Calculated properties

| compound | space group | case | method | remark | result |
|---|---|---|---|---|---|
| Si-terminated hexagonal MoSi$_{2}$(10$\bar{1}$1) surface with a layer of adsorbed I atoms | - | surface cell area 1.07 nm² | rev-vdW-DF2 | - | Φ at 5.6 adsorbates per nm² 4.80 eV; mean atoms-in-molecules (Bader) net charge per adsorbate at 5.6 per square nanometre -0.37 e |
| initially clean Cu(111) after adsorption of 13.7 N atoms per nm² | - | 0.66 nm² surface cell | rev-vdW-DF2//r2SCAN+rVV10 | a rebuilt layer, which a real surface needn't reach; r2SCAN+rVV10 missed its lab check on level shifts | work function 5.19 eV; work function shift with respect to the unmodified surface 0.13 eV |
| an adlayer of dmpd on Ru(10-11) | - | 1.59 nm² cell, dmpd: 2,4-dimethylpentadienyl | rev-vdW-DF2 | a forced packing, past saturation | Φ at 3.2 adsorbates per nm² 3.67 eV; mean atoms-in-molecules (Bader) net charge per adsorbate at 3.2 per square nanometre -0.53 e; Φ at 3.8 adsorbates per nm² 3.50 eV; mean atoms-in-molecules (Bader) net charge per adsorbate at 3.8 per square nanometre -0.54 e |
| VSi$_{2}$ | P6$_{2}$22 | substrate-free layer, 0.63 nm thick, parallel to the (0001) plane, 3-layer slab | r²SCAN | this method missed its lab check on elements' work functions; magnetic here, unlike the bulk, perhaps spuriously | work function 4.03 eV |
| IrAl | Pm$\bar{3}$m | substrate-free layer, 1.48 nm thick, parallel to the (110) plane, 7-layer slab | RPBE on rescaled r2SCAN geometries | this method missed its lab check on elements' work functions | work function 4.91 eV |
| adlayer of CHC on the Si-terminated (10$\bar{1}$2) surface of NbSi$_{2}$ | - | surface cell area 1.53 nm² | rev-vdW-DF2 | the surface itself rearranges; lies above a mixture of thinner and denser layers in rev-vdW-DF2 | Φ at 9.8 adsorbates per nm² 3.58 eV; mean atoms-in-molecules (Bader) net charge per adsorbate at 9.8 per square nanometre -1.86 e |
| coherent Mo/TiC(100) film-substrate system, with Mo strained to the bare substrate | - | coverage of 1 monolayer | r2SCAN+rVV10 | - | work function 4.08 eV; closest film–substrate contact to C, first film layer 1.96 Å; Bader atomic charge averaged over the first layer 0.13 e; top-layer spin magnetic moment per atom (Hirshfeld, absolute value) 0.00 Bohr magnetons; d-band center of the top layer relative to the Fermi level -0.03 eV |
| one Fe atom on a free-standing graphene membrane with a N-substituted one-ring nanopore (6 C atoms missing, 6 rim atoms replaced by N) | - | as-landed position, N$_{sheet}$ = 66 with PBC | r2SCAN+rVV10 | - | electron work function at the surface on the atom's side 4.02 eV |
| initially clean Pt(111) after adsorption of 3.7 H atoms per nm² | - | 0.80 nm² surface cell | RPBE//r2SCAN+rVV10 | r2SCAN+rVV10 missed its lab check on level shifts; r2SCAN+rVV10's magnetism here may be an artefact | work function 5.37 eV; work function shift with respect to the unmodified surface -0.13 eV |
| initially clean TiN(100) with 5.6 nm⁻² of N replaced, each by 3 F | - | 0.71 nm² surface cell | RPBE//r2SCAN+rVV10 | a rebuilt layer, which a real surface needn't reach | work function 5.23 eV; work function shift with respect to the unmodified surface 2.60 eV |
| CuAl$_{2}$ | I4/mcm | free-standing [001] NW (diameter 0.83 nm), modeled as a periodic Al$_{12}$Cu$_{6}$ cell of 18 atoms | PBEsol on rescaled r2SCAN geometries | this method missed its lab check on elements' work functions | work function 4.55 eV |
| MeCp overlayer on Rh(111) | - | surface cell area 1.01 nm² | rev-vdW-DF2 | - | Φ at 1.0 adsorbates per nm² 4.41 eV; mean atoms-in-molecules (Bader) net charge per adsorbate at 1.0 per square nanometre -0.12 e; Φ at 2.0 adsorbates per nm² 3.94 eV; mean atoms-in-molecules (Bader) net charge per adsorbate at 2.0 per square nanometre -0.22 e; Φ at 3.0 adsorbates per nm² 3.58 eV; mean atoms-in-molecules (Bader) net charge per adsorbate at 3.0 per square nanometre -0.28 e |
| an adlayer of atomic Cl on Si-terminated NiSi2(111) | - | 1.15 nm² cell | rev-vdW-DF2 | - | Φ at 7.8 adsorbates per nm² 5.79 eV; mean atoms-in-molecules (Bader) net charge per adsorbate at 7.8 per square nanometre -0.69 e |
| adsorbed atomic aluminum on Al/Ni-terminated NiAl(110) | - | surface cell area 0.94 nm² | rev-vdW-DF2 | lies above a mixture of thinner and denser layers in rev-vdW-DF2 | Φ at 4.3 adsorbates per nm² 4.50 eV; mean atoms-in-molecules (Bader) net charge per adsorbate at 4.3 per square nanometre 0.65 e; Φ at 6.4 adsorbates per nm² 4.60 eV; mean atoms-in-molecules (Bader) net charge per adsorbate at 6.4 per square nanometre 0.40 e; Φ at 8.5 adsorbates per nm² 4.44 eV; mean atoms-in-molecules (Bader) net charge per adsorbate at 8.5 per square nanometre 0.40 e |
| surface-bound NH on the (0001) facet of cobalt | - | surface cell area 0.85 nm² | rev-vdW-DF2 | lies above a mixture of thinner and denser layers in rev-vdW-DF2 | Φ at 10.6 adsorbates per nm² 2.70 eV; mean atoms-in-molecules (Bader) net charge per adsorbate at 10.6 per square nanometre -0.65 e |
| initially clean Al(110) after adsorption of 1.1 O atoms per nm² | - | 0.90 nm² surface cell | rev-vdW-DF2//r2SCAN+rVV10 | r2SCAN+rVV10 missed its lab check on level shifts | work function 4.21 eV; work function shift with respect to the unmodified surface -0.05 eV |
| TiSi2 | Fddd | free-standing 0.64 nm thick (001) film, with a the shortest axis and c the longest, 3 atomic layers, with 5.1 F atoms/nm² adsorbed in an ordered layer on the top face | PBEsol on rescaled r2SCAN geometries | this method missed its lab check on elements' work functions | work function Φ averaged over both faces 4.92 eV |
| adlayer of CH$_{3}$ on the Al-terminated (100) surface of RuAl | - | surface cell area 1.07 nm² | rev-vdW-DF2 | at best metastable in rev-vdW-DF2; a forced packing, past saturation | Φ at 13.0 adsorbates per nm² 4.73 eV; mean atoms-in-molecules (Bader) net charge per adsorbate at 13.0 per square nanometre -0.68 e |
| initially clean Mo(100) after adsorption of 1.3 Cl atoms per nm² | - | 0.79 nm² surface cell | rev-vdW-DF2//r2SCAN+rVV10 | a rebuilt layer, which a real surface needn't reach; r2SCAN+rVV10 missed its lab check on level shifts; r2SCAN+rVV10's magnetism here may be an artefact | work function 4.56 eV; work function shift with respect to the unmodified surface 0.20 eV |
| WSi$_{2}$ | I4/mmm | free-standing [110] NW (diameter 1.26 nm), modeled as a periodic W$_{14}$Si$_{28}$ cell of 42 atoms | r²SCAN | this method missed its lab check on elements' work functions; magnetic here, unlike the bulk, perhaps spuriously | work function 4.43 eV |
| Ir | Fm$\bar{3}$m | substrate-free layer, 1.09 nm thick, parallel to the (110) plane, 8 atomic layers thick, top surface covered by an ordered oxygen overlayer at 9.5 atoms nm⁻² | r²SCAN | this method missed its lab check on elements' work functions | work function Φ averaged over both faces 6.08 eV |
| NbAs | I4$_{1}$md | substrate-free layer, 1.77 nm thick, parallel to the (001) plane, asymmetric slab of 12 atomic layers, ordered H adlayer (8.3 atoms/nm²) on the Nb-terminated top surface | PBEsol on rescaled r2SCAN geometries | this method missed its lab check on elements' work functions | work function Φ averaged over both faces 5.16 eV |
| W | Im$\bar{3}$m | substrate-free layer, 0.67 nm thick, parallel to the (110) plane, 3 atomic layers thick, top surface covered by an ordered fluorine overlayer at 7 atoms nm⁻² | RPBE on rescaled r2SCAN geometries | this method missed its lab check on elements' work functions | work function Φ averaged over both faces 4.93 eV |
| iodine-modified NiSi(010) (initially bare, 7.1 adsorbed I/nm², Pnma indexing with b as the smallest lattice constant) | - | 1.13 nm² surface cell | rev-vdW-DF2//r2SCAN+rVV10 | a rebuilt layer, which a real surface needn't reach; the starting surface has a lower form | work function 5.24 eV; work function shift with respect to the unmodified surface 0.37 eV |